{"compound": "AsGa2MnO8", "space_group": "Cmmm", "method": "r2SCAN+U", "lightness (L*)": 48, "a*": -5, "CIE b*": -6, "CIELAB chroma": 8}
{"compound": "CuAuZn5", "space_group": "Imma", "method": "r2SCAN", "lightness (L*)": 87, "a*": -2, "CIE b*": 1, "CIELAB chroma": 2}
{"compound": "Y6As5Se", "space_group": "C2/m", "method": "r2SCAN", "lightness (L*)": 65, "a*": -2, "CIE b*": 0.00, "CIELAB chroma": 2}
{"compound": "PrRu2Si2", "space_group": "I4/mmm", "method": "r2SCAN", "lightness (L*)": 75, "a*": -4, "CIE b*": 12, "CIELAB chroma": 12}
{"compound": "AgAl2Pd", "space_group": "Fm-3m", "method": "r2SCAN", "lightness (L*)": 80, "a*": -2, "CIE b*": 0.00, "CIELAB chroma": 2}
{"compound": "GaSi2Sr2", "space_group": "C2/m", "method": "r2SCAN", "lightness (L*)": 69, "a*": -2, "CIE b*": -2, "CIELAB chroma": 2}
{"compound": "AuSn3Te4", "space_group": "R3m", "method": "r2SCAN+rVV10", "lightness (L*)": 83, "a*": -1, "CIE b*": 2, "CIELAB chroma": 2}
{"compound": "TaW3", "space_group": "R-3m", "method": "r2SCAN", "lightness (L*)": 79, "a*": 3, "CIE b*": 2, "CIELAB chroma": 3}
{"compound": "Cu3Mg2Pt4", "space_group": "C2/m", "method": "r2SCAN", "lightness (L*)": 83, "a*": 0.00, "CIE b*": 4, "CIELAB chroma": 4}
{"compound": "As3SbTe4Y8", "space_group": "R-3m", "method": "r2SCAN+rVV10", "lightness (L*)": 58, "a*": 0.00, "CIE b*": -7, "CIELAB chroma": 7}
{"compound": "Cu2InLa2Rh5", "space_group": "P4/mbm", "method": "r2SCAN", "lightness (L*)": 77, "a*": 1, "CIE b*": 4, "CIELAB chroma": 4}
{"compound": "CuPdPt", "space_group": "I4mm", "method": "r2SCAN", "lightness (L*)": 86, "a*": 0.00, "CIE b*": 5, "CIELAB chroma": 5}
{"compound": "La3Co4Sn13", "space_group": "Pm-3n", "method": "r2SCAN", "lightness (L*)": 82, "a*": -1, "CIE b*": 3, "CIELAB chroma": 4}
{"compound": "LaSiV", "space_group": "P4/nmm", "method": "r2SCAN", "lightness (L*)": 74, "a*": 4, "CIE b*": 0.00, "CIELAB chroma": 4}
{"compound": "YPt2Al", "space_group": "P63/mmc", "method": "r2SCAN", "lightness (L*)": 75, "a*": 6, "CIE b*": 7, "CIELAB chroma": 9}
{"compound": "NbW2", "space_group": "I4/mmm", "method": "r2SCAN", "lightness (L*)": 79, "a*": 2, "CIE b*": 2, "CIELAB chroma": 3}
{"compound": "InPt7", "space_group": "Fm-3m", "method": "r2SCAN", "lightness (L*)": 86, "a*": 1, "CIE b*": 5, "CIELAB chroma": 5}
{"compound": "MgRhIn5", "space_group": "P4/mmm", "method": "r2SCAN", "lightness (L*)": 89, "a*": 0.00, "CIE b*": 2, "CIELAB chroma": 2}
{"compound": "Ag6HfZr", "space_group": "Pmm2", "method": "r2SCAN", "lightness (L*)": 78, "a*": -1, "CIE b*": 7, "CIELAB chroma": 7}
{"compound": "CaCu4Al8", "space_group": "I4/mmm", "method": "r2SCAN", "lightness (L*)": 85, "a*": 0.00, "CIE b*": -4, "CIELAB chroma": 4}
{"compound": "LaCo2Al9", "space_group": "P6/mmm", "method": "r2SCAN", "lightness (L*)": 82, "a*": 1, "CIE b*": 8, "CIELAB chroma": 8}
{"compound": "Y2Pt2In3", "space_group": "C2/m", "method": "r2SCAN", "lightness (L*)": 78, "a*": 0.00, "CIE b*": 6, "CIELAB chroma": 6}
{"compound": "Ga2NbRu3", "space_group": "P4/mmm", "method": "r2SCAN", "lightness (L*)": 78, "a*": 0.00, "CIE b*": -1, "CIELAB chroma": 1}
{"compound": "Ba4PdAu2", "space_group": "C2/m", "method": "r2SCAN", "lightness (L*)": 76, "a*": -6, "CIE b*": 31, "CIELAB chroma": 32}
{"compound": "DyCd", "space_group": "Pm-3m", "method": "r2SCAN", "lightness (L*)": 75, "a*": 1, "CIE b*": 1, "CIELAB chroma": 2}
{"compound": "Al2Co2FeIrMn2", "space_group": "P-4m2", "method": "r2SCAN", "lightness (L*)": 76, "a*": 3, "CIE b*": 1, "CIELAB chroma": 3}
{"compound": "Au2PtSn4", "space_group": "C2/m", "method": "r2SCAN", "lightness (L*)": 85, "a*": -1, "CIE b*": -2, "CIELAB chroma": 2}
{"compound": "CuNi2Pt", "space_group": "I4/mmm", "method": "r2SCAN", "lightness (L*)": 85, "a*": 0.00, "CIE b*": 4, "CIELAB chroma": 4}
{"compound": "N8Ti7W", "space_group": "Fm-3m", "method": "r2SCAN", "lightness (L*)": 92, "a*": -3, "CIE b*": 24, "CIELAB chroma": 24}
{"compound": "Pd2Pt3Sb2", "space_group": "C2/m", "method": "r2SCAN", "lightness (L*)": 79, "a*": 1, "CIE b*": 5, "CIELAB chroma": 5}
{"compound": "Al3Ba3Zn8", "space_group": "Immm", "method": "r2SCAN", "lightness (L*)": 84, "a*": -2, "CIE b*": 2, "CIELAB chroma": 2}
{"compound": "CeCuGa3", "space_group": "I4mm", "method": "r2SCAN", "lightness (L*)": 80, "a*": 1, "CIE b*": 1, "CIELAB chroma": 1}